At the DFT-r2SCAN level, Al3CoNiPdZr3 [P-6] shows a states at the Fermi level per eV per atom of its element (Zr 4d) of 0.52, a states at the Fermi level per eV per atom of its element (Co 3d) of 0.41, a states at the Fermi level per eV per atom of its element (Ni 3d) of 0.28, a states at the Fermi level per eV per atom of its element (Pd 4d) of 0.14 and a states at the Fermi level per eV per atom of its element (Al 3p) of 0.27. At the DFT-r2SCAN level, Ge2O6Sb [C2/c] shows a states at the Fermi level per eV per atom of its element (Ge 4s) of 0.010, a states at the Fermi level per eV per atom of its element (Ge 4p) of 0.017, a states at the Fermi level per eV per atom of its element (Sb 5s) of 0.29, a states at the Fermi level per eV per atom of its element (Sb 5p) of 0.012 and a states at the Fermi level per eV per atom of its element (O 2p) of 0.060. According to DFT-r2SCAN, the Pd-Pt-Cu compound PdPtCu14 [Amm2] has a states at the Fermi level per eV per atom of its element (Pd 4d) of 0.29, a states at the Fermi level per eV per atom of its element (Pt 5d) of 0.34 and a states at the Fermi level per eV per atom of its element (Cu 3d) of 0.11. At the DFT-r2SCAN level, Fe5ZnAl6 [Cmmm] shows a states at the Fermi level per eV per atom of its element (Fe 3d) of 0.60, a states at the Fermi level per eV per atom of its element (Zn 3d) of 0.009 and a states at the Fermi level per eV per atom of its element (Al 3p) of 0.11.